First-principles data

Formula, Space group, Functional, Lattice constant a [angstrom], Length of lattice vector c [angstrom], Crystal density [g cm⁻³], Average distance from each atom to its closest neighbor [angstrom], Average distance d_avg from Br to the 9 nearest atoms [angstrom]
Cs2Rb2OBr2, I4/mmm, r2SCAN meta-GGA, 5.515, 17.98, 3.720, 3.011, 3.790